Computed values

compound	space group	case	method	remark	³¹P A-tensor principal component of least magnitude [MHz]	³¹P A-tensor principal component of second-largest magnitude [MHz]	largest-magnitude eigenvalue of A(³¹P) [MHz]
wurtzite GaN	P63mc	Ca on Ga's site next to P on N's site, charge 0, spin 1/2, about C3v symmetry, nucleus: P with 3 Ga at 2.23 Å and 1 Ca at 2.61 Å, part of the defect and with the most spin	HSE06	the isotropic part lacks core polarization	-142	-142	589